## orthorhombic Hf2ZnGa3 (No. 65)
DFT (r2SCAN) results
Ga–Ga nearest-neighbor distance: 2.74 Å
nearest-neighbour Hf–Ga distance: 2.77 Å
nearest-neighbour Zn–Ga distance: 2.84 Å